Computed values

Task: estimate the LDA on r2SCAN+rVV10 geometries result for Gd on the Hf sublattice paired with a missing O atom at the 180° ferroelectric domain wall on (100) in polar orthorhombic (Pca2₁) Hf₀.₅Zr₀.₅O₂ (with the tetragonal pattern reversed and the polar layers in register, cations ordered in planes that alternate along c, charge +1, defect at (0, 0, 0) and (0.25, -0.25, 0.25) of the non-polar parent's cell, 3-fold O site, one defect per 51 Å² of wall) (remark: not checked against measurements; uncorrected for its images' field, which can attract the wall).
Answer: size of its energy difference between the two domains 0.008 eV

Task: estimate the PBEsol on r2SCAN+rVV10 geometries result for a vacancy of O at the 180° domain wall on (010) in polar orthorhombic (Pca21) HfO2 (with the tetragonal pattern kept and the polar layers in register, at +1% biaxial strain across the polar axis, charge +2, defect at (0.25, 0.75, 0.25) of the non-polar parent's cell, 3-fold O site, one defect per 53 Å² of wall) (remark: not checked against measurements; uncorrected for its images' field, which can attract the wall).
Answer: size of its energy difference between the two domains 0.019 eV